Simulation summary

compound; space group; system; theory; remark; result
cubic Cu; Fm-3m, cubic; vacancy-assisted cobalt migration, substituting for Cu, as a complex with a vacant Cu site; optB86b-vdW on r2SCAN geometries; the same calculation in r2SCAN missed its lab check on differences between solutes; "intrinsic diffusion activation energy (equilibrium vacancies) 2.04 eV; activation energy for diffusion with a frozen-in vacancy concentration 0.90 eV"
Ta2N; P-31m; Co migration by the vacancy mechanism, on Ta's site, paired with a vacancy of Ta, rich limits set by the pure elements or spontaneous vacancies, ignoring other compounds; RPBE on r2SCAN geometries; "the same calculation in r2SCAN missed its lab check; a lower path may be missing; diffusion in real samples may be far faster"; "Q with thermal equilibrium vacancies (Ta-rich limit) 4.85 eV; Q with thermal equilibrium vacancies (N-rich limit) 3.68 eV"
orthorhombic TiSi2; Fddd, orthorhombic; vacancy-assisted lanthanum migration, Si-substitutional, in a pair with V_Si, axes chosen so that c > b > a, rich limits at Δμi = 0 or zero vacancy formation energy, whichever is reached first, without other compounds; optB86b-vdW on r2SCAN geometries; "the same calculation in r2SCAN missed its lab check; may not be converged with the cell's size; diffusion in real samples may be far faster"; "Q with thermal equilibrium vacancies (Ti-rich limit) 1.93 eV; Q with thermal equilibrium vacancies (Si-rich limit) 2.76 eV"
cubic TiN; Fm-3m, cubic; vacancy-assisted sodium migration, Ti sublattice, paired with V_Ti, rich limits at the elemental references or the onset of spontaneous vacancy formation, other compounds not considered; RPBE on r2SCAN geometries; "the same calculation in r2SCAN missed its lab check; diffusion in real samples may be far faster"; "Q with thermal equilibrium vacancies (Ti-rich limit) 5.28 eV; Q with thermal equilibrium vacancies (N-rich limit) 3.51 eV"
tetragonal Ti2N; P42/mnm, tetragonal; vacancy-assisted aluminum migration, Ti sublattice, paired with V_Ti, rich limits at the elemental references or the onset of spontaneous vacancy formation, other compounds not considered; RPBE on r2SCAN geometries; "the same calculation in r2SCAN missed its lab check; diffusion in real samples may be far faster"; "Q with thermal equilibrium vacancies (Ti-rich limit) 5.43 eV; Q with thermal equilibrium vacancies (N-rich limit) 3.66 eV"
cubic TiRu; Pm-3m, cubic; vacancy-assisted cobalt migration, Ru sublattice, paired with V_Ru, rich limits at the elemental references or the onset of spontaneous vacancy formation, other compounds not considered; RPBE on r2SCAN geometries; "the same calculation in r2SCAN missed its lab check; an upper bound; diffusion in real samples may be far faster"; "Q with thermal equilibrium vacancies (Ru-rich limit) 6.30 eV; Q with thermal equilibrium vacancies (Ti-rich limit) 4.82 eV"
Rh; Fm-3m; Ir migration by the vacancy mechanism, on Rh's site, paired with a vacancy of Rh; DFT-r2SCAN; this method missed its lab check on differences between solutes; "intrinsic diffusion activation energy (equilibrium vacancies) 4.10 eV; activation energy for diffusion with a frozen-in vacancy concentration 2.25 eV"
MoP; P-6m2; Ru migration by the vacancy mechanism, on P's site, paired with a vacancy of P, rich limits set by the pure elements or spontaneous vacancies, ignoring other compounds; DFT-r2SCAN; "this method missed its lab check; an upper bound; a lower path may be missing; diffusion in real samples may be far faster"; "Q with thermal equilibrium vacancies (Mo-rich limit) 2.81 eV; Q with thermal equilibrium vacancies (P-rich limit) 4.22 eV"